Simulation summary

We ran r2SCAN on Mg8Al16O31 (R3m) and found that its energy above competing phases is 61 meV/atom and its cohesive energy is 6.05 eV/atom.

When Li2 Na1 O4 Ta1 (C2/c) is calculated with r2SCAN, the energy above competing phases is 14 meV/atom.

We ran r2SCAN on Cu3 Ir8 Li4 Sb4 Sc3 Sn6 Zr7 (Pm) and found that its energy above competing phases is 39 meV/atom.

When LuNi4Sn (F-43m) is calculated with r2SCAN, the energy above competing phases is 8 meV/atom and the states at Fermi level is 0.69 per eV per atom.

When lead(II) sulfide (PbS) (P-6m2) is calculated with rev-vdW-DF2, the energy above competing phases is 49 meV/atom.

When Hf5TlPbB8 (P3m1) is calculated with r2SCAN, the energy above competing phases is 51 meV/atom and the states at Fermi level is 0.19 per eV per atom.

When Hf5 Hg3 Re3 (I4mm) is calculated with r2SCAN, the energy above competing phases is 31 meV/atom and the states at Fermi level is 0.41 per eV per atom.

We ran r2SCAN on Ga1 Hf5 N40 Zn18 Zr15 (P1) and found that its energy above competing phases is 40 meV/atom and its states at Fermi level is 0.14 per eV per atom.

We ran r2SCAN on Be1 O9 Si4 (Ccc2) and found that its energy above competing phases is 35 meV/atom.

When Fe1 P1 Ru1 (P-62m) is calculated with r2SCAN, the energy above competing phases is 23 meV/atom and the states at Fermi level is 0.36 per eV per atom.

When Be7 Hg1 Te8 (Pm) is calculated with r²SCAN+rVV10, the energy above competing phases is 36 meV/atom.

When FeSb3 (Im-3) is calculated with r2SCAN (remark: with spin-orbit coupling), the energy above competing phases is 52 meV/atom.

We ran r2SCAN on As2 Mg7 Te14 Zn10 (Fmm2) and found that its energy above competing phases is 37 meV/atom.

We ran optB86b-vdW on Au2 Nb1 Ti2 (I4/mmm) (remark: with spin-orbit coupling) and found that its energy above competing phases is 48 meV/atom.

When Co2 Ga4 Ni5 Sb4 (R-3m) is calculated with r²SCAN+rVV10, the energy above competing phases is 42 meV/atom and the states at Fermi level is 0.40 per eV per atom.

We ran HSE06 on In3 Ir6 S4 Sb1 (P2/m) (remark: with spin-orbit coupling) and found that its energy above competing phases is 41 meV/atom.